Computed values

HSE06 on r2SCAN geometries gives an O atom (bonded to 2 Ga and 1 Zn; 3.79 Å from the defect) at interstitial H (charge +1; as a hydroxyl; nearest metals Zn at 2.5 Å, Ga at 2.5 Å, Zn at 2.5 Å, Ga at 2.7 Å and Zn at 3.0 Å) in amorphous InGaZnO4 of low density (5.53 g/cm³) (remark: such values missed their lab check; a learned potential made the glass) a C_Q (e²qQ/h) of ¹⁷O of 4.79 MHz.